1. BaLa5Sb6 (C2/m), (010) face, 13.9 Å slab: DFT (r2SCAN) vacuum work function 3.95 eV
2. TiTa (Cmmm), (100) face, 9.3 Å slab: hybrid DFT (HSE06) (remark: doubtful: the cells may differ in a second way, such as a distortion that only some of them made, so their differences needn't come from the stated change) vacuum work function 4.67 eV
3. Ti3Al7 (C2/m), (110) face, 7.5 Å slab: SCAN+rVV10 vacuum work function 4.14 eV
4. Y5Sc4In4 (I4/m), (101) face, 4.4 Å slab: hybrid DFT (HSE06) vacuum work function 2.59 eV
5. Pd2Au4In3, (001) film, about 8 Å thick (on the ordered crystal's own axes), with Sn for the outermost In: WC vacuum work function 4.61 eV
6. V3Mo2 (R-3m), (11-20) face, 8.5 Å slab: HISS vacuum work function 4.70 eV
7. VMo2 (I4/mmm), (001) face, 9.2 Å slab: HISS vacuum work function 4.02 eV
8. Mg4IrPtSi2 (P-6m2), (11-20) face, 10.5 Å slab: DFT (LDA) vacuum work function 4.13 eV
9. La2Ni3Si2 (C2/m), (001) face, 11.9 Å slab: HSE12 vacuum work function 3.59 eV
10. YZn2Ge2 (Cmcm), (001) face, 7.9 Å slab: rev-vdW-DF2 vacuum work function 4.13 eV
11. CuBiO3 (Pnma), (100) face, 9.9 Å slab: DFT (r2SCAN) vacuum work function 5.40 eV
12. PtIn4 (P4/nbm), (101) face, 8.5 Å slab: hybrid DFT (HSE06) vacuum work function 4.20 eV
13. Sc2RuIr, (110) thin film, approximately 9 Å thick, with Co on the outermost Ir sites: DFT (r2SCAN) (remark: doubtful) vacuum work function 3.84 eV
14. niobium tetrafluoride (I4/mmm), ultrathin sheet, layer count 3: DFT (LDA) vacuum work function 5.42 eV
15. Ti2Te2P (R-3m), ultrathin sheet, 1L: r2SCAN+D3(BJ) vacuum work function 5.01 eV
16. Zr3Pt2AuAl3 (P-62m), (10-10) surface, 5.9 Å film: DFT (r2SCAN) vacuum work function 3.58 eV
17. Sc5HfZn6, (010) thin film, roughly 14 Å in thickness, a {110} face of the cubic parent, outermost scandium substituted with yttrium: DFT-PBEsol vacuum work function 3.22 eV
18. Ti2Cu3Al (Cmmm), (100) face, 4.1 Å slab: DFT (r2SCAN) (remark: doubtful) vacuum work function 4.32 eV
19. CaPtAl (Pnma), (100) face, 14.2 Å slab: DFT-PBEsol vacuum work function 4.15 eV
20. TaAu5 (C2/m), (100) face, 11.9 Å slab: r2SCAN+SOC vacuum work function 4.55 eV
21. Fe2Pd6Au (Fmmm), (001) face, 11.7 Å slab: DFT-PBEsol vacuum work function 4.93 eV
22. La2Cu2Ga (Immm), (100) surface, 6.4 Å film: EV93 vacuum work function 2.63 eV
23. dimolybdenum carbide (R-3m), (11-20) face, 7.4 Å slab: DFT (LDA) vacuum work function 4.07 eV; vs measured: Mo2C (phase not stated): work function 4.74 eV
24. FeCo2Ni2 (R3m), (11-20) face, 6.1 Å slab: DFT-PBEsol vacuum work function 4.50 eV